When a Si atom (bonded to 1 F at 1.59 Å, 1 O at 1.64 Å and 2 Si at 2.34 Å; bonded to the added F; 0.5 Å into the Si from the Si/SiO2 interface at the channel's upper face) at a Si dangling bond (backed by two Si and one O) with added F (charge 0; 0.2 Å into the amorphous SiO2 from the Si/SiO2 interface at the channel's upper face) in a stack of HfO2 on (001) Si with a nitrided SiO2 IL is calculated with HSE06 ΔSCF (remark: atoms' shifts narrowly missed their lab check; one small model of the interface; the frozen core made Si's shifts 12% too large in test molecules), the core-level Si 2p binding-energy shift (relative to the mean line inside the Si without the defect) is 1.94 eV.

We ran r2SCAN ΔSCF on HSE06 geometries on a Si atom (bonded to 2 O at 1.62 to 1.79 Å and 2 C at 1.82 to 1.83 Å; 1.7 Å from the defect's centre; 0.8 Å into the 4H-SiC from the interface) at a C vacancy (charge +2; 0.8 Å into the 4H-SiC from the interface) in a stack of SiO2/4H-SiC(11-20) interface (remark: atoms' shifts narrowly missed their lab check; one small model of the interface; atoms move off their sites; the frozen core made Si's shifts 12% too large in test molecules) and found that its core-level Si 2p binding-energy shift (relative to the mean line inside the 4H-SiC without the defect) is 2.67 eV.

When a Si atom (bonded to 3 N at 1.64 to 1.71 Å; 1.9 Å from the defect's centre; 4.5 Å into the amorphous Si3N4 from the interface at the N face (000-1) of GaN) at an N vacancy (charge +3; 5.3 Å into the amorphous Si3N4 from the interface at the N face (000-1) of GaN) in a stack of slab of GaN with Si3N4-covered polar faces is calculated with PBEsol ΔSCF on HSE06 geometries (remark: atoms' shifts narrowly missed their lab check; one small model of the interface; includes a wider rearrangement of the stack; the frozen core made Si's shifts 12% too large in test molecules), the core-level Si 2p binding-energy shift (relative to the same atom without the defect) is 1.09 eV, the initial-state part of the Si 2p shift (relative to the same atom without the defect) is 1.47 eV and the final-state (screening) part of the Si 2p shift (relative to the same atom without the defect) is -0.38 eV.

We ran HSE06 ΔSCF on a Si atom (bonded to 2 Si at 2.34 to 2.38 Å and 1 Ge at 2.40 Å; 0.0 Å from the defect's centre; 0.3 Å into the Si0.75Ge0.25 from the interface) at a Si dangling bond (backed by two Si and one Ge) (charge -1; 0.3 Å into the Si0.75Ge0.25 from the interface) in a stack of nitrided SiO2 on Si0.75Ge0.25(110) strained to Si (remark: atoms' shifts narrowly missed their lab check; one small model of the interface; the frozen core made Si's shifts 12% too large in test molecules) and found that its core-level Si 2p binding-energy shift (relative to the same atom without the defect) is -1.47 eV.

We ran HSE06 ΔSCF on a Si atom (bonded to 4 O at 1.61 to 1.67 Å; 3.8 Å from the defect's centre; 0.8 Å into the amorphous SiO2 from the interface) at interstitial O (charge +2; 1.8 Å into the amorphous HfO2 from the interface) in a stack of amorphous HfO2 on an amorphous SiO2 substrate (remark: atoms' shifts narrowly missed their lab check; one small model of the interface; includes a wider rearrangement of the stack; atoms move off their sites; the frozen core made Si's shifts 12% too large in test molecules) and found that its core-level Si 2p binding-energy shift (relative to the mean line inside the amorphous SiO2 without the defect) is 0.72 eV.

When a Si atom (bonded to 4 O at 1.62 to 1.65 Å; 2.8 Å from the defect's centre; 1.1 Å into the amorphous SiO2 from the interface) at an O vacancy with added H (charge +1; 1.0 Å into the amorphous InGaZnO4 from the interface) in a stack of a-SiO2/a-InGaZnO4 stack (model 2) is calculated with HSE06 ΔSCF (remark: atoms' shifts narrowly missed their lab check; one small model of the interface; includes a wider rearrangement of the stack; the frozen core made Si's shifts 12% too large in test molecules), the core-level Si 2p binding-energy shift (relative to the mean line inside the amorphous SiO2 without the defect) is 0.63 eV.

We ran PBEsol ΔSCF on HSE06 geometries on a Si atom (bonded to 2 Si at 2.33 to 2.34 Å and 1 Ge at 2.38 Å; 0.0 Å from the defect's centre; 0.7 Å into the Si0.5Ge0.5 from the interface) at a Si dangling bond (backed by two Si and one Ge, a model of the Pb1 centre) (charge -1; 0.7 Å into the Si0.5Ge0.5 from the interface) in a stack of SiO2 on Si0.5Ge0.5(001) biaxially strained to the Si lattice constant (remark: atoms' shifts narrowly missed their lab check; one small model of the interface; the alloy is an ordered stand-in; the frozen core made Si's shifts 12% too large in test molecules) and found that its core-level Si 2p binding-energy shift (relative to the mean line inside the Si0.5Ge0.5 without the defect) is -1.40 eV, its initial-state part of the Si 2p shift (relative to the mean line inside the Si0.5Ge0.5 without the defect) is -1.53 eV and its final-state (screening) part of the Si 2p shift (relative to the mean line inside the Si0.5Ge0.5 without the defect) is 0.13 eV.

We ran HSE06 ΔSCF on r2SCAN geometries on Ca on Al's site next to Si on Al's site in alpha-Al2O3 (space group R-3c) (charge 0, atom: Si with 6 O at 1.81 to 1.83 Å, part of the defect) (remark: such values missed their lab check; the frozen core may make Si's shifts 10 to 20% too large) and found that its core-level Si 2p binding-energy shift (relative to Si on Al's site at charge +1) is -0.58 eV.

When a Si atom (bonded to 1 Cl at 2.07 Å, 2 Si at 2.36 to 2.43 Å and 1 Ge at 2.41 Å; bonded to the added Cl; 0.5 Å into the Si0.75Ge0.25 from the Si0.75Ge0.25/SiO2 interface at the channel's upper face) at a Si dangling bond (backed by two Si and one Ge) with added Cl (charge 0; 0.5 Å into the amorphous SiO2 from the Si0.75Ge0.25/SiO2 interface at the channel's upper face) in a stack of HfO2/SiO2 on Si0.75Ge0.25(001) strained to Si is calculated with r2SCAN ΔSCF on HSE06 geometries (remark: atoms' shifts narrowly missed their lab check; one small model of the interface; the alloy is an ordered stand-in; the frozen core made Si's shifts 12% too large in test molecules), the core-level Si 2p binding-energy shift (relative to the same atom without the defect) is 0.71 eV.

We ran PBEsol ΔSCF on r2SCAN geometries on the S-Si pair (SN–SiAl) in wurtzite aluminium nitride (space group P6_3mc, #186) (charge 0, atom: Si with 3 N at 1.81 to 1.82 Å, 2 Al at 2.41 to 2.42 Å and 1 S at 2.50 Å, part of the defect) (remark: such values missed their lab check; the frozen core may make Si's shifts 10 to 20% too large) and found that its core-level Si 2p binding-energy shift (relative to Si on Al's site at charge +1) is -2.25 eV.

When B on C's site next to S on C's site in 4H-SiC (space group P63mc) (4H polytype, charge -1, on the C site with 4 Si at 1.88 to 1.90 Å and the C site with 4 Si at 1.89 Å, atom: Si with 2 C at 1.85 to 1.86 Å, 1 B at 1.87 Å and 1 S at 2.18 Å, 1.9 Å from the defect) is calculated with PBEsol ΔSCF on r2SCAN geometries (remark: such values missed their lab check; the frozen core may make Si's shifts 10 to 20% too large), the core-level Si 2p binding-energy shift (relative to the same site in the perfect crystal) is -0.57 eV and the core-level Si 2p binding-energy shift (relative to the mean over Si's sites in the perfect crystal) is -0.55 eV.

We ran r2SCAN ΔSCF on HSE06 geometries on a Si atom (bonded to 1 O at 1.61 Å and 3 N at 1.69 to 1.82 Å; bonded to the added O; 2.3 Å into the amorphous Si3N4 from the interface) at interstitial O (charge -2; 2.6 Å into the amorphous Si3N4 from the interface) in a stack of SiO2/Si3N4 (remark: atoms' shifts narrowly missed their lab check; one small model of the interface; the frozen core made Si's shifts 12% too large in test molecules) and found that its core-level Si 2p binding-energy shift (relative to the same atom without the defect) is -1.42 eV.